## 4H-ZnS, starting from P63mc structure 2
LDA results
calculated band gap: 1.97 eV
observed: band gap = 3.85 eV (4H)

## LaScTa₂O₈ (space group C2, #5)
MACE-MPA-0+D3(BJ) (machine-learned potential) results
volume: 12.5 Å³ per atom

## Co2CrSi (space group Fm-3m)
TPSS results
density of states within about 0.2 eV of the Fermi level: 0.507 states/eV per atom
mean Fermi velocity: 2.215 10⁵ m/s
spin polarisation near the Fermi level: 100 %
largest spin moment on one atom: 2.064 μB

## LiCuI₂ (space group P4/mmm, #123)
PBEsol results
volume: 23.3 Å³ per atom

## Sm₂Mn₃Ir₉ (space group Cmcm, #63)
PBE results
lattice constant a: 13.17 Å
lattice constant b: 7.725 Å
lattice constant c: 8.950 Å

## Sn₂CO (space group R3̄m, #166)
SevenNet-l3i5 (machine-learned potential) results
volume: 15.0 Å³ per atom

## La2O3 (space group P6/mmm), started as P321
r2SCANh+D4 results
calculated smallest direct gap: 3.159 eV
observed: La2O3 (C-form, Ia-3): optical gap = 5.6 eV (film, onset of strong absorption, UV absorption edge)

## rock-salt TiN
r2SCAN results
elastic constant C44: 176.6 GPa
Poisson's ratio (Hill average): 0.226
longitudinal speed of sound in a polycrystal: 10.21 km/s
transverse speed of sound in a polycrystal: 6.075 km/s
elastic Debye temperature: 944.7 K
observed: C44 = 163 GPa (cubic), Poisson's ratio = 0.19 (cubic), longitudinal speed of sound = 9.4 km/s (Brillouin scattering), transverse speed of sound = 5.72 km/s (Brillouin scattering), Debye temperature = 636 K (rock-salt (B1))

## Zn₃InAlO₆ (space group R3m, #160), at a pressure of 2.5 GPa
PBEsol results
change in volume: -1.670 %

## Si₂CGe (space group I4̄2d, #122)
PET-MAD-S 1.6+D3(BJ) (machine-learned potential) results
volume: 14.7 Å³ per atom

## Ti3SnS8 (space group P-4m2), at 20 GPa
PBE results
volume: 16.3 Å³ per atom

## TaAlF5 (space group Immm), +3% biaxial strain in the (001) plane
PBE+D3(BJ) results
lattice constant a: 3.492 Å
lattice constant b: 7.357 Å
lattice constant c: 7.769 Å
density: 5.041 g/cm³
mean distance to the nearest neighbour: 1.845 Å
shortest distance from Al to its first shell of neighbours: 1.746 Å